First-principles data

sodium magnesium chloride Na₂Mg₃Cl₈ (R3̄m, No. 166)
functional: r2SCAN
calculated density: 2.19 g cm⁻³
energy above the convex hull of competing phases: 1 meV/atom
crystal binding energy relative to isolated atoms: 3.50 eV per atom

Ca₆Ge₂S₅Se₃ (R3m, No. 160)
functional: a calculation of effective masses (r2SCAN on HSE06's structure, without spin-orbit coupling)
hole effective mass in the lightest direction: 0.19 m0
hole effective mass in the heaviest direction: 0.26 m0
energy separation to the next band at the valence band maximum: 1.49 eV
smallest vertical gap to the next band up among states near the conduction band edge: 0.37 eV
minimum VB1–VB2 splitting over states near the VBM: 1.37 eV
r2SCAN max(m_e*, m_h*) over all directions: 0.31 m0

GeK₂O₄Zn (I4̄, No. 82)
functional: r2SCAN
mean atomic volume: 15.1 Å^3/atom

potassium cadmium oxide K₃₀CdO₁₆ (Fmmm, No. 69)
functional: r2SCAN
E_form: -1.16 eV per atom

kotoite-type B₂Mg₃O₆
functional: r2SCAN, averaged at 300 K
⟨m_h*⟩: 4.74 m0

CaMg2Sb2 (P-3m1)
functional: r2SCAN+rVV10
static dielectric constant ε_0: 14.6

cubic AlF₆K₃
functional: r2SCAN
optical permittivity ε_opt: 1.91
frequency of the lowest-lying optical mode: -83 cm⁻¹
ω_max(Γ) with LO–TO splitting: 668 cm⁻¹

antifluorite K₂Te
functional: r2SCAN+rVV10
magnetic moment: 0.00 μ_B/atom

MgO₄Te (P2/c, No. 13)
functional: HSE06
calculated band gap: 3.65 eV

Li4SeBr2 (R3m)
functional: r2SCAN+D4
static dielectric constant ε_0: 8.5

chalcopyrite-type N₂NaP
functional: HSE06
magnetic moment: 0.00 μ_B/atom

Cs₂FO₃V (Cm, No. 8)
functional: HSE06
calculated minimum vertical gap between the valence and conduction bands: 5.40 eV

LiYCu2P2 (P-3m1)
functional: PBEsol
mean atomic volume: 14.5 Å^3/atom

KTlBr2 (P4/mmm)
functional: LDA
calculated density: 5.96 g cm⁻³

6H-PbI2 (P3m1)
functional: r2SCAN, of the electrons alone, at long wavelengths
birefringence δ: 0.313
refractive index n: 2.371
experimental value: PbI2 (P-3m1): refractive index 2.7

scandium platinum germanide ScPtGe (Pnma, No. 62)
functional: r2SCAN
calculated density: 9.97 g cm⁻³
crystal binding energy relative to isolated atoms: 5.68 eV per atom
electronic DOS g(E_F): 0.366 per eV per atom

YBS3 (R32)
functional: the Bethe-Salpeter equation (on r2SCAN's bands)
BSE-calculated electron–hole binding energy of the lowest-lying spin-singlet exciton: 0.608 eV
energy of the first bright exciton relative to the lowest singlet: 129 meV
total oscillator strength density of the lowest-lying bright exciton: 0.89 per nm³
oscillator strength f of the lowest-energy bright exciton, maximized over light polarization: 1.3 per nm³
singlet–triplet energy gap ΔE_ST: 164.3 meV

Ag₄I₄PbSe (P3m1, No. 156)
functional: r2SCAN
calculated density: 6.11 g cm⁻³
crystal binding energy relative to isolated atoms: 2.53 eV per atom

LiNbWO6 (P-421m)
functional: r2SCAN+D4
calculated density: 6.25 g cm⁻³
energy above the convex hull of competing phases: 0 meV/atom

(SCl2)(Br2) (P2/c)
functional: r2SCAN+rVV10
E_form: -0.16 eV per atom

zirconium titanium chloride ZrTiCl₄ (P6̄m2, No. 187)
functional: HSE06
calculated minimum vertical gap between the valence and conduction bands: 1.11 eV

potassium copper silicide KCu₂Si (R3̄m, No. 166)
functional: r2SCAN
magnetic moment: 0.00 μ_B/atom

magnesium titanium boride MgTiB₄ (P6/mmm, No. 191)
functional: r2SCAN
mean atomic volume: 9.1 Å^3/atom

BiBrSe (Pmn2₁, No. 31)
functional: r2SCAN+rVV10
calculated density: 6.63 g cm⁻³
energy above the convex hull of competing phases: 39 meV/atom
crystal binding energy relative to isolated atoms: 2.84 eV per atom
experimental value: BiBrSe (Pnma): density 6.94 g/cm³ (298 K, X-ray)